Computed values

With B3LYP-D4/C-PCM, we obtain for OH⁻ attack on an Al(OH)2(H2O)-AsH2 cluster representing AlAs with Al–As bond rupture in aqueous medium (3 further explicit waters, etchant at 1 mol/L, hydrolysis) (remark: this method missed its lab check; the metal has fewer neighbors than in many solids, so may react far more easily than its film; the metal may hold too few waters; ωB97M-V's barriers on metals are below measured ones) a Gibbs energy rise at 25 °C (between the two points that set ωB97M-V's barrier) of 35.2 kJ/mol.
With B3LYP-D4/C-PCM, we obtain for the rupture of the silicon–silicon bond in a SiH2(OH)-SiH3 cluster representing silicon by HF together with H3O⁺ in aqueous medium (3 further explicit waters, etchant at 1 mol/L, its parts already together, associative path) (remark: this method missed its lab check) a Gibbs energy rise at 25 °C (between the two points that set ωB97M-V's barrier) of 123.6 kJ/mol.